{"compound": "MoO₃·H₂O", "space_group": "P1", "method": "r2SCAN+rVV10", "density ρ [g/cc]": 3.53, "cohesive energy [eV/atom]": 4.79, "expt.": "H2MoO4 (phase not stated): density = 3.112 g/cm³"}
{"compound": "Zr2PTe2", "space_group": "P-3m1", "method": "r2SCAN+rVV10", "density ρ [g/cc]": 6.09, "cohesive energy [eV/atom]": 5.39, "density of states at the Fermi energy [per eV per atom]": 0.326}
{"compound": "Cs₂KNaTe₂", "space_group": "Cmcm", "method": "r2SCAN", "density ρ [g/cc]": 3.41, "decomposition energy (negative if stable) [meV per atom]": 73, "cohesive energy [eV/atom]": 2.49}
{"compound": "TaTe3", "space_group": "P21/m", "method": "r2SCAN+D4", "density ρ [g/cc]": 8.15, "density of states at the Fermi energy [per eV per atom]": 0.26}
{"compound": "Na₃AuO", "space_group": "Pm3̄m", "method": "r2SCAN+rVV10", "density ρ [g/cc]": 5.10, "decomposition energy (negative if stable) [meV per atom]": 52, "cohesive energy [eV/atom]": 2.91}
{"compound": "Cs3OBr", "space_group": "P63/mmc", "method": "r2SCAN+rVV10", "density ρ [g/cc]": 4.57, "decomposition energy (negative if stable) [meV per atom]": -33, "cohesive energy [eV/atom]": 2.91}
{"compound": "BaAgCuTe₂", "space_group": "P2₁/c", "method": "r2SCAN+rVV10", "density ρ [g/cc]": 6.83, "decomposition energy (negative if stable) [meV per atom]": 12, "cohesive energy [eV/atom]": 3.80}
{"compound": "KAcZr₂O₆", "space_group": "Cm", "method": "PBEsol", "density ρ [g/cc]": 6.44}